## hexagonal La3MnIn3Ge2 in P-62m
r2SCAN results
elastic constant (C11): 103 GPa
elastic constant (C12): 41.0 GPa
elastic constant (C13): 45.8 GPa
elastic constant (C33): 123 GPa
elastic constant (C44): 57.6 GPa

## rhombohedral Ga4B6O15 in R3
r2SCAN results
elastic constant (C15): 1.7 GPa